Calculated properties

crystal  system  method  remark  thermodynamic threshold (T = 0 K) [eV]
gas-phase dissociative ionization e⁻ + Me2SO → CH3S(O)CH2⁺ (rearranged) + H + 2 e⁻  parent molecule: dimethyl sulfoxide  PBE0-D3(BJ)//ωB97X-D3(BJ)  not checked against measurements  11.53
dissociative electron ionisation of an isolated AuI2 molecule giving neutral AuI, I⁺ and 2 outgoing electrons  -  CCSD(T)//ωB97X-D3(BJ)  not checked against measurements  12.02
dissociative ionization of gaseous Pd(PF3)3 to Pd(PF3)2⁺ + PF3 + 2e⁻ by electron impact  -  PBE0-D3(BJ)//ωB97X-D3(BJ)  not checked against measurements  9.42
ion-pair dissociation of gaseous Zn(O2CH) into Zn⁺ and O2CH⁻ by electron impact  -  ωB97M-V//ωB97X-D3(BJ)  not checked against measurements  8.10
dissociative attachment process e + AsBr3 → Br⁻ + AsBr2 in the gas phase  -  PBE0-D3(BJ)//ωB97X-D3(BJ)  not checked against measurements  -0.69
the gas-phase ion-pair formation e⁻ + CHClBr2 → CClBr2⁺ + H⁻ + e⁻  -  B2GP-PLYP-D3(BJ)//ωB97X-D3(BJ)  not checked against measurements  11.19
gas-phase dissociative electron attachment e⁻ + ZrCpCl → ZrCl + Cp⁻  -  B2GP-PLYP-D3(BJ)//ωB97X-D3(BJ)  not checked against measurements; a ground state's spin is unsure  3.38
the gas-phase dissociative electron attachment e⁻ + Al(acac) → Al + acac⁻  acac: acetylacetonato  r2SCAN-D4//ωB97X-D3(BJ)  not checked against measurements  2.37
gas-phase ion-pair formation e⁻ + Cu(acac)(CO) → Cu(CO)⁺ + acac⁻ + e⁻  acac: acetylacetonato  ωB97M-V//ωB97X-D3(BJ)  not checked against measurements  8.20
SF3⁺ formation from gas-phase SF3Br (e⁻ + SF3Br → SF3⁺ + Br + 2e⁻)  -  B2GP-PLYP-D3(BJ)//ωB97X-D3(BJ)  not checked against measurements  10.05
the gas-phase dissociative ionization e⁻ + B(OH)2 → B(OH)⁺ + OH + 2 e⁻  -  CCSD(T)//ωB97X-D3(BJ)  not checked against measurements  13.85
gas-phase DEA reaction LaHCl2 + e⁻ → LaHCl⁻ + Cl  -  ωB97M-V//ωB97X-D3(BJ)  not checked against measurements  4.38
F atom loss on electron ionization of gaseous C2F3I leaving a rearranged CFICF⁺ cation and 2 free electrons  parent molecule: trifluoroiodoethylene  r2SCAN-D4//ωB97X-D3(BJ)  -  14.26
GeHCl⁺ formation from gas-phase GeHCl2 (e⁻ + GeHCl2 → GeHCl⁺ + Cl + 2e⁻)  -  CCSD(T)//ωB97X-D3(BJ)  not checked against measurements  11.95
the gas-phase dissociative ionization e⁻ + HNiPr2 → (CH3)2CHNHCH(CH2)CH3 + H⁺ + 2 e⁻  parent molecule: diisopropylamine  r2SCAN-D4//ωB97X-D3(BJ)  -  17.69
dissociative electron ionisation of an isolated GeH3(NH2) molecule giving neutral GeH2(NH2), H⁺ and 2 outgoing electrons  -  CCSD(T)//ωB97X-D3(BJ)  not checked against measurements  17.08